With PBEsol, we obtain for a (11-20)-oriented surface of SnTi<sub>4</sub>N<sub>2</sub>O [P-6m2] (film thickness 4.6 Å) a density of states within about 0.2 eV of the Fermi level of 0.865 states/eV per atom. With HISS, we obtain for a (10-11)-oriented surface of CuCo [R-3m] (film thickness 6.4 Å) (remark: doubtful: the run may have ended in a false, metastable or unconverged electronic or spin state) a density of states within about 0.2 eV of the Fermi level of 0.253 states/eV per atom, a spin polarisation near the Fermi level of -3.47 % and a largest spin moment on one atom of 2.191 μB. Calculations on a (110)-oriented surface of In<sub>3</sub>Zr<sub>5</sub> [Fmmm] (film thickness 12.7 Å) with r2SCAN yield a density of states within about 0.2 eV of the Fermi level of 1.102 states/eV per atom. With r2SCAN, we obtain for a (110)-oriented film of CuTiZr<sub>2</sub> (thickness ≈ 11 Å) a density of states within about 0.2 eV of the Fermi level of 1.184 states/eV per atom. With r2SCAN, we obtain for the (001) surface of Ni3Cu4 [C2/m] (15.6 Å film) a density of states within about 0.2 eV of the Fermi level of 0.718 states/eV per atom, a spin polarisation near the Fermi level of -51.63 % and a largest spin moment on one atom of 0.699 μB. With HSE06, we obtain for a (010)-oriented film of Au<sub>5</sub>Sc (≈8 Å thick, Au → Cu substitution at the outermost Au sites) (remark: doubtful) a density of states within about 0.2 eV of the Fermi level of 0.382 states/eV per atom. With HSE06, we obtain for the (110) surface of Ti2NiAu [P4mm] (8.9 Å film) a density of states within about 0.2 eV of the Fermi level of 0.518 states/eV per atom. With WC, we obtain for a (0001)-oriented surface of Sn<sub>10</sub>Au<sub>4</sub>Ni [R-3m] (film thickness 19.9 Å) a density of states within about 0.2 eV of the Fermi level of 0.462 states/eV per atom. Calculations on Al<sub>4</sub>Cu<sub>5</sub> [I4/mmm] with PBEsol yield a density of states within about 0.2 eV of the Fermi level of 0.322 states/eV per atom, a shear modulus (Hill average) of 38.79 GPa, a Young's modulus (Hill average) of 105.8 GPa, an elastic constant C11 of 165.9 GPa, an elastic constant C12 of 118.8 GPa and an elastic constant C13 of 101.1 GPa. With PBEsol, we obtain for the (001) surface of AgCu [P4/nmm] (14.0 Å film) a density of states within about 0.2 eV of the Fermi level of 0.292 states/eV per atom. Calculations on a (100)-oriented surface of In<sub>2</sub>AgAu<sub>6</sub> [P4<sub>2</sub>/mnm] (film thickness 8.9 Å) with vdW-DF-cx yield a density of states within about 0.2 eV of the Fermi level of 0.327 states/eV per atom. Calculations on a (010)-oriented surface of Zr<sub>2</sub>S<sub>3</sub> [C2/m] (film thickness 21.4 Å) with HSE06 yield a density of states within about 0.2 eV of the Fermi level of 0.286 states/eV per atom. With SOGGA, we obtain for the (001) surface of Ti2W2C3 [C2/m] (5.1 Å film) a density of states within about 0.2 eV of the Fermi level of 0.691 states/eV per atom. With PBEsol, we obtain for a (10-10)-oriented film of MgSr<sub>5</sub> (~12 Å thick ({11-20} of the parent hexagonal lattice), outermost Sr replaced by Cd) (remark: doubtful) a density of states within about 0.2 eV of the Fermi level of 1.111 states/eV per atom. Calculations on the (110) surface of TaRhAl2 [P4/mmm] (12.4 Å film) with SOGGA (remark: doubtful) yield a density of states within about 0.2 eV of the Fermi level of 0.495 states/eV per atom. Calculations on Pt2Cu [I4/mmm] with HSE06 yield a density of states within about 0.2 eV of the Fermi level of 0.738 states/eV per atom and a mean Fermi velocity of 5.280 10⁵ m/s. Calculations on Ni<sub>4</sub>Ir [I4/m] with HSE06 yield a density of states within about 0.2 eV of the Fermi level of 0.412 states/eV per atom, a spin polarisation near the Fermi level of -42.95 % and a largest spin moment on one atom of 0.954 μB. Calculations on a (100)-oriented surface of CoLaSr [Cmcm] (film thickness 7.8 Å) with r2SCAN yield a density of states within about 0.2 eV of the Fermi level of 0.929 states/eV per atom, a spin polarisation near the Fermi level of -13.54 % and a largest spin moment on one atom of 1.677 μB. With PBEsol, we obtain for AlMnV<sub>4</sub> [P4/mmm] a density of states within about 0.2 eV of the Fermi level of 1.119 states/eV per atom, a shear modulus (Hill average) of 65.21 GPa, a Young's modulus (Hill average) of 175.8 GPa, an elastic constant C11 of 282.3 GPa, an elastic constant C12 of 149.7 GPa and an elastic constant C13 of 159.9 GPa. Calculations on a (010)-oriented surface of TiHf<sub>2</sub>N [Immm] (film thickness 4.1 Å) with HSE06 yield a density of states within about 0.2 eV of the Fermi level of 0.376 states/eV per atom. With r2SCAN+SOC, we obtain for a (010)-oriented surface of BiSn<sub>5</sub>Se<sub>6</sub> [C2/m] (film thickness 6.2 Å) (remark: doubtful) a density of states within about 0.2 eV of the Fermi level of 0.272 states/eV per atom. Calculations on a (10-10)-oriented surface of SnIn<sub>2</sub>Rh<sub>2</sub> [P-3m1] (film thickness 11.5 Å) with v2-sregTM yield a density of states within about 0.2 eV of the Fermi level of 0.572 states/eV per atom. With TM, we obtain for a (010)-oriented surface of AlWO<sub>4</sub> [P2<sub>1</sub>/c] (film thickness 4.5 Å) a density of states within about 0.2 eV of the Fermi level of 0.184 states/eV per atom. With LDA, we obtain for the (100) surface of CoNi3 [Imm2] (4.9 Å film) a density of states within about 0.2 eV of the Fermi level of 1.770 states/eV per atom, a spin polarisation near the Fermi level of -80.51 % and a largest spin moment on one atom of 1.932 μB.